Computed values

formula	case	functional	⟨r(Cu–C_lig)⟩ [angstrom]	⟨r(Cu–OH2)⟩ [angstrom]	H-bond count with outer waters (solute as donor)	count of accepted hydrogen bonds from outer-sphere water
[Cu(CN)2(H2O)2]⁻ anion in water	seesaw, singlet, ligand bound by 2 C; ligand, in any protonation state: cyanide	B3LYP-D4/C-PCM with 12 explicit outer waters	1.922	2.414	4	7